Calculated properties

2H-SiC [P63mc] (-1.5% uniaxial strain along [11-20]) was studied in EDIP (force field), where its energy relative to the unstrained cell equals 2.913 meV/atom and its uniaxial stress, positive in tension equals -6.006 GPa. ordered AlP0.25Sb0.75 [P-4m2, No. 115] (strained +1.5% in shear between [001] and [110]) was studied in PET-MAD-S 1.6 (machine-learned potential), where its energy relative to the unstrained cell equals 0.695 meV/atom and its shear stress equals 0.597 GPa. Within SevenNet-l3i5 (machine-learned potential), CuIn2Sn2 [C2/c] (-1% biaxial strain in the (100) plane) is found to have an energy relative to the unstrained cell of 0.746 meV/atom and a mean in-plane stress, positive in tension of -0.490 GPa. half-Heusler ScAuSn [F-43m, No. 216] (ε = +3% along [001], all other strain components zero) was studied in DFT (PBE), where its energy relative to the unstrained cell equals 7.968 meV/atom and its uniaxial stress, positive in tension equals 3.570 GPa.